| Compound | Space group | Theory | Remark | Energy of mixing from Zr2Co and Zr2Ni in the I4/mcm structure [meV/atom] |
|---|---|---|---|---|
| Zr₈Co₃Ni intermetallic | P422 | LAK | doubtful: it includes the strain energy of another functional's geometry | 8.998 |
| Zr₈CoNi₃ intermetallic | P422 | DFT-LDA | doubtful: it includes the strain energy of another functional's geometry | -1.514 |